r²SCAN + Landauer transport run on chlorine-containing Σ = 13 (510)[001] symmetrical tilt boundary in body-centred cubic Mo, sitting substitutionally on Mo positions, solute excess counted as 1.32 solute atoms per nm² (remark: this method missed its lab check on pure metals' clean boundaries; may not be converged) finished: specific resistance added to the clean boundary's = 0.172 fΩ m², specific resistance = 0.760 fΩ m², mean electron reflection probability = 48.4 %, Landauer conductance per area = 0.6365 ×10¹⁵ S/m²